compound, symmetry, functional, result
BaCuAsS4, I-4, r²SCAN+rVV10, rms atomic displacement of barium per Cartesian direction at 0 K 0.044 Å; rms atomic displacement of copper per Cartesian direction at 0 K 0.054 Å; rms atomic displacement of arsenic per Cartesian direction at 0 K 0.044 Å; rms atomic displacement of sulfur per Cartesian direction at 0 K 0.061 Å
La2Be2GeO7, P-421m, r²SCAN, rms atomic displacement of lanthanum per Cartesian direction at 0 K 0.032 Å; rms atomic displacement of beryllium per Cartesian direction at 0 K 0.059 Å; rms atomic displacement of germanium per Cartesian direction at 0 K 0.033 Å; rms atomic displacement of oxygen per Cartesian direction at 0 K 0.055 Å
VRhAs, Pnma, r²SCAN, rms atomic displacement of vanadium per Cartesian direction at 0 K 0.043 Å; rms atomic displacement of rhodium per Cartesian direction at 0 K 0.033 Å; rms atomic displacement of arsenic per Cartesian direction at 0 K 0.035 Å
MgSiF6, R-3, r²SCAN, rms atomic displacement of magnesium per Cartesian direction at 0 K 0.050 Å; rms atomic displacement of silicon per Cartesian direction at 0 K 0.041 Å; rms atomic displacement of fluorine per Cartesian direction at 0 K 0.060 Å
NbIrS4, Pmn21, r²SCAN+rVV10, rms atomic displacement of iridium per Cartesian direction at 0 K 0.027 Å; rms atomic displacement of niobium per Cartesian direction at 0 K 0.036 Å; rms atomic displacement of sulfur per Cartesian direction at 0 K 0.046 Å
pyrite-type ZnSe2, Pa-3, r²SCAN, rms atomic displacement of zinc per Cartesian direction at 0 K 0.055 Å; rms atomic displacement of selenium per Cartesian direction at 0 K 0.042 Å
NaZnAs, P4/nmm, r²SCAN, rms atomic displacement of sodium per Cartesian direction at 0 K 0.073 Å; rms atomic displacement of zinc per Cartesian direction at 0 K 0.049 Å; rms atomic displacement of arsenic per Cartesian direction at 0 K 0.044 Å
Ruddlesden-Popper Ba2ZrO4, I4/mmm, r²SCAN, rms atomic displacement of barium per Cartesian direction at 0 K 0.037 Å; rms atomic displacement of zirconium per Cartesian direction at 0 K 0.032 Å; rms atomic displacement of oxygen per Cartesian direction at 0 K 0.066 Å